DFT results

Ti2YN3 (No. 139) (under an applied pressure of 1.5 GPa) was studied in SevenNet-0 (machine-learned potential), where its lowest optical phonon at the zone centre (negative if imaginary) equals 154.8 cm⁻¹. CoNiAgIr (Pmm2) (-1% uniaxial strain along [010]) was studied in SevenNet-l3i5 (machine-learned potential), where its lowest optical phonon at the zone centre (negative if imaginary) equals 58.82 cm⁻¹. Within PET-OMat-S (machine-learned potential), Cr3Si (No. 223) (ε_biax = -2.4% in the (001) plane) is found to have a lowest optical phonon at the zone centre (negative if imaginary) of 211.5 cm⁻¹. Within DFT-PBEsol, Sr2MgSb2 (Cmc21) (-2.4% uniaxial strain along [001], other dimensions held) is found to have a lowest optical phonon at the zone centre (negative if imaginary) of 60.34 cm⁻¹.